{"compound": "baddeleyite-type hafnium oxide", "system": "copper–sulfur defect pair (Cuᵢ–S_O)", "method": "HSE", "remark": "a level of S_O–Cu_i may be missing", "complex binding energy for S_O (q = +2) + Cuᵢ (q = +2) ⇌ (S_O-Cuᵢ) (q = +4) (energy released on pairing) [eV]": -0.53, "complex binding energy for S_O (q = 0) + Cuᵢ (q = +2) ⇌ (S_O-Cuᵢ) (q = +2) (energy released on pairing) [eV]": 0.50, "complex binding energy for S_O (q = 0) + Cuᵢ (q = +1) ⇌ (S_O-Cuᵢ) (q = +1) (energy released on pairing) [eV]": 0.79, "complex binding energy for S_O (q = 0) + Cuᵢ (q = -1) ⇌ (S_O-Cuᵢ) (q = -1) (energy released on pairing) [eV]": 0.97}